HSE06 on r2SCAN geometries predicts that a Ga atom (neighbours O at 1.90, 1.98, 2.00 and 2.04 Å; H at 1.57 Å; nearest metal Ga at 2.89 Å; 1.57 Å from the defect) at interstitial H (charge -1; as H on metal; nearest metals Ga at 1.6 Å, Ga at 2.5 Å, Ga at 2.9 Å, Ga at 3.0 Å and Ga at 3.2 Å) in amorphous Ga-Zn oxide (Ga:Zn = 2:1) (remark: such values missed their lab check; a learned potential made the glass; usually not the lowest form at this charge) has a C_Q (e²qQ/h) of ⁷¹Ga of -34.6 MHz and an EFG asymmetry parameter η of 0.81.
LAK on r2SCAN geometries predicts that a Ga atom (bonded to 4 O; 2.64 Å from the defect) at an O vacancy holding two H (charge +2; as one H on metal and a hydroxyl; the missing O was bonded to 2 Ga and 1 Zn; nearest metals Ga at 1.9 Å, Ga at 2.2 Å, Zn at 2.6 Å, Ga at 3.0 Å and Ga at 3.6 Å) in amorphous In-Ga-Zn-O (In:Ga:Zn = 1:4:1) (remark: such values missed their lab check; a learned potential made the glass) has a C_Q (e²qQ/h) of ⁷¹Ga of 11.5 MHz.
LAK on r2SCAN geometries predicts that a Ga atom (bonded to 4 O at 1.81 to 1.89 Å) in amorphous GaZnO_x (Ga/Zn = 1/1) (quenched sample no. 4, free of defects) (remark: such values missed their lab check; a learned potential made the glass) has a C_Q (e²qQ/h) of ⁷¹Ga of 16.7 MHz.
r2SCAN with semicore states gives a Ga atom (bonded to 4 O at 1.84 to 1.87 Å) in amorphous GaZnO_x (Ga/Zn = 5/1) (quenched sample no. 8, free of defects) (remark: such values missed their lab check; a learned potential made the glass) a C_Q (e²qQ/h) of ⁷¹Ga of 18.1 MHz.
LAK on r2SCAN geometries gives a Ga atom (bonded to 5 O; 3.62 Å from the defect) at interstitial H (charge -1; as H on metal; nearest metals Ga at 1.7 Å, Ga at 1.8 Å, Ga at 2.6 Å, Ga at 2.9 Å and Ga at 3.2 Å) in amorphous Ga2O3 (remark: such values missed their lab check; a learned potential made the glass; usually not the lowest form at this charge) a C_Q (e²qQ/h) of ⁷¹Ga of 20.0 MHz.
LAK on r2SCAN geometries predicts that a Ga atom (with a share of the trapped electrons; neighbours O at 1.87, 1.88 and 1.90 Å; nearest metal In at 2.51 Å; 2.92 Å from the defect) at an O vacancy holding one H (charge -1; as H on metal; the missing O was bonded to 3 Ga; nearest metals Ga at 1.6 Å, Ga at 2.1 Å, Ga at 2.9 Å, In at 3.1 Å and In at 3.4 Å) in amorphous InGaO_x (In/Ga = 1/2) (remark: such values missed their lab check; a learned potential made the glass; metals trap two of the electrons, and in HSE06 such forms are almost never as stable as charge +1; includes a lasting rearrangement of the glass; the sign means little, as η is near 1) has a C_Q (e²qQ/h) of ⁷¹Ga of -15.3 MHz and an EFG asymmetry parameter η of 0.97.
r²SCAN predicts that a Ga atom (bonded to 4 O; 1.93 Å from the defect) at an O vacancy (charge 0; the missing O was bonded to 3 Ga; nearest metals Ga at 1.5 Å, Ga at 1.7 Å, Ga at 1.9 Å, Ga at 3.6 Å and Ga at 3.6 Å) in amorphous InGaO_x (In/Ga = 1/5) (remark: such values missed their lab check; a learned potential made the glass) has a C_Q (e²qQ/h) of ⁷¹Ga of -23.6 MHz and an EFG asymmetry parameter η of 0.45.
LAK on r2SCAN geometries predicts that a Ga atom (bonded to 5 O; 3.44 Å from the defect) at an O vacancy holding one H (charge -1; as H on metal; the missing O was bonded to 3 In and 1 Ga; nearest metals Ga at 1.9 Å, In at 2.4 Å, In at 2.6 Å, In at 2.7 Å and In at 3.1 Å) in amorphous InGaO_x (In/Ga = 1/1) (remark: such values missed their lab check; a learned potential made the glass; it may ionize in a larger cell; metals trap two of the electrons, and in HSE06 such forms are almost never as stable as charge +1; includes a lasting rearrangement of the glass) has a C_Q (e²qQ/h) of ⁷¹Ga of 19.3 MHz.